Calculated properties

crystal & space group & theory & C$_{44}$ [GPa] & ν (Hill average) & longitudinal sound velocity v$_{l}$ (polycrystalline) [km s⁻¹] & isotropic aggregate V$_{S}$ [km s⁻¹] & Θ$_{D}$ (elastic) [K] \\
\hline
chalcopyrite LiGaTe$_{2}$ & I$\bar{4}$2d & DFT (PBEsol) & 18.40 & 0.316 & 3.132 & 1.626 & 175.6 \\
trigonal TiSiC$_{2}$ & P3m1 & PET-MAD-S 1.6 (machine-learned potential) & 94.06 & 0.280 & 9.482 & 5.240 & 765.3 \\